DFT results

According to ωB97M-V//ωB97X-D3(BJ), the gas-phase dissociative electron attachment e⁻ + nPrCHO → CH2CHO⁻ + C2H5 (parent molecule: butanal) (remark: not checked against measurements) has a thermochemical threshold energy at 0 K of 1.68 eV.
According to B2GP-PLYP-D3(BJ)//ωB97X-D3(BJ), the gas-phase dissociative ionization e⁻ + SiMeBr → SiMe + Br⁺ + 2 e⁻ (remark: not checked against measurements) has a thermochemical threshold energy at 0 K of 15.48 eV.
According to CCSD(T)//ωB97X-D3(BJ), the reaction Ir(SiH3)(g) + e⁻ → Ir⁻(g) + SiH3(g) (remark: not checked against measurements) has a thermochemical threshold energy at 0 K of 1.43 eV.
According to CCSD(T)//ωB97X-D3(BJ), the process e⁻ + TaO(OH) → TaO⁻ + OH (DEA, gas phase) (remark: not checked against measurements) has a thermochemical threshold energy at 0 K of 4.12 eV.
At the ωB97M-V//ωB97X-D3(BJ) level, the gas-phase ion-pair formation e⁻ + W(CO)5(CNMe) → W(CO)4(CNMe)⁻ + CO⁺ + e⁻ (CNMe: methyl isocyanide) (remark: not checked against measurements) shows a thermochemical threshold energy at 0 K of 14.51 eV.
According to PBE0-D3(BJ)//ωB97X-D3(BJ), O⁺ fragment ion production via e⁻ + SOF3 → SF3 + O⁺ + 2e⁻ in the gas phase (remark: not checked against measurements) has a thermochemical threshold energy at 0 K of 17.84 eV.
According to r²SCAN-D4//ωB97X-D3(BJ), the gas-phase dissociative electron attachment e⁻ + PO2(OH) → PO(OH)⁻ + O (remark: not checked against measurements) has a thermochemical threshold energy at 0 K of 4.65 eV.
At the CCSD(T)//ωB97X-D3(BJ) level, the gas-phase dissociative ionization e⁻ + Si(OMe) → Si + OCH3⁺ (rearranged) + 2 e⁻ (remark: not checked against measurements) shows a thermochemical threshold energy at 0 K of 11.69 eV.